Simulation summary

Crystal & System & Theory & Remark & Segregation energy ΔE$_{seg}$ from a bulk Cu substitutional site (negative if bound) [eV] \\
\hline
grain-boundary Si in fcc Cu (Σ27 symmetric tilt, (115) plane, [1$\bar{1}$0] axis) & solute at the Cu site with the most free volume, 1 atom per 1.00 nm² & DFT (r2SCAN) & this method missed its lab check & 0.17 \\